Simulation summary

Crystal  Symmetry  Case  Method  Remark  Result  measured
Zr2VAl3  R-3m  Ge substituting for Al, 1 in 12  DFT (PBEsol)  -  average DOS within approximately ±0.4 eV of the Fermi level 0.893 states/eV per atom  -
orthorhombic Ta₂NbWRu₂  No. 65  -  r2SCAN-L  doubtful: it includes the strain energy of another functional's geometry  enthalpy of formation -0.28 eV/atom  -
Nb4WMo5  P4/mmm  (110) surface, 9.0 Å film  DFT-LDA  -  electron work function 4.36 eV  -
monoclinic Ca₂MoO₅  No. 5  (100) face, 8.6 Å thick  HSEsol  -  calculated E_g (direct) 4.332 eV  -
rhombohedral Ca₃MoO₆  No. 148  point defect P_O (site 1 of 2), 1 of 24 replaced  r2SCAN+D3(BJ)  -  calculated largest spacing between adjacent energy levels near the Fermi level 0.991 eV; calculated energy gap between occupied and unoccupied states 0.991 eV  -
HgP2  Pna21  (100) surface, 14.7 Å film  DFT (PBEsol)  -  electron affinity χ 3.62 eV  -
rhombohedral Sn₃Si₄Ge₇  No. 146  point defect Sb_Ge (site 2 of 3), 1 of 14 replaced  DFT (PBEsol)  doubtful: the k-mesh, or the interpolation on it, may be too coarse  substitution energy E_sub 0.61 eV  -
Li2NiO3  C2/m  Cu substituting for Ni, 1 in 8  DFT (PBEsol)  -  total magnetization of the cell 1 μ_B; largest atomic spin magnetic moment 0.399 μ_B  -
monoclinic Zr₄BN₂  No. 11  point defect As_N, 1 of 8 replaced  r2SCAN+D3(BJ)-ATM  -  substitution energy E_sub 3.42 eV  -
cubic Pd₃Sn₂S₂  No. 199  point defect Te_S, 1 of 8 replaced  AM05  -  average DOS within approximately ±0.4 eV of the Fermi level 0.341 states/eV per atom  -
tetragonal Ti₂Fe₂IrRhAl₂  No. 115  neutral point defect Ti_Rh, 32-site supercell  CAM-B3LYP  doubtful  calculated largest spacing between adjacent energy levels near the Fermi level 2.300 eV; calculated energy gap between occupied and unoccupied states 2.300 eV  -
cubic ordered TaPtAl₀.₇₅In₀.₂₅  No. 215  -  DFT-LDA  doubtful: it includes the strain energy of another functional's geometry  enthalpy of formation -0.59 eV/atom  -
Mg3Pd4Al  I4/mmm  neutral Pd vacancy, 32-atom cell  optB86b-vdW  -  average DOS within approximately ±0.4 eV of the Fermi level 0.386 states/eV per atom  -
monoclinic strontium metavanadate  No. 12  -  DFT (PBEsol)  -  enthalpy of formation -2.65 eV/atom  -
orthorhombic YGe₂NbO₆  No. 38  (010) face, 9.3 Å thick  r2SCAN+D3(BJ)-ATM  -  calculated E_g (direct) 3.342 eV  -
triclinic AlPSSe₃  No. 1  point defect Sb_S, 1 of 8 replaced  r2SCAN+D4  -  total magnetization of the cell 1 μ_B; largest atomic spin magnetic moment 0.311 μ_B  -
rhombohedral Co₃Cu₄  No. 160  -  r2SCAN+rVV10  -  net magnetization 0.77 Bohr magnetons per atom  -
cubic Ba₂Sr₆Au  No. 225  neutral point defect Baᵢ, 36-site supercell  DFT (PBEsol)  -  average DOS within approximately ±0.4 eV of the Fermi level 1.258 states/eV per atom  -
orthorhombic In₄Al₂P₃As₃  No. 25  -  HSE06 hybrid DFT  -  calculated largest spacing between adjacent energy levels near the Fermi level 1.443 eV; calculated energy gap between occupied and unoccupied states 1.443 eV  -
rhombohedral Ca₄AuAg₂  No. 166  point defect Cu_Ag, 1 of 8 replaced  vdW-DF-cx  -  average DOS within approximately ±0.4 eV of the Fermi level 0.683 states/eV per atom  -
L12 TaCo3  Pm-3m  W substituting for Ta, 1 in 8  DFT (PBEsol)  -  average DOS within approximately ±0.4 eV of the Fermi level 1.027 states/eV per atom  -
monoclinic ZnInAl₁₀  No. 12  -  r2SCAN meta-GGA  -  average distance d_avg from Zn to the 12 nearest atoms 2.858 angstrom; average distance d_avg from In to the 12 nearest atoms 2.911 angstrom  -
table salt  -  -  MS2  -  calculated E_gap 6.00 eV  band gap = 9.0 eV (approximate, optical absorption)
orthorhombic Mg₂PtPd₃  No. 65  neutral point defect Vac_Pd (next to 4 Mg, 4 Pd and 4 Pt), 36-site supercell  DFT (PBEsol)  -  average DOS within approximately ±0.4 eV of the Fermi level 0.512 states/eV per atom  -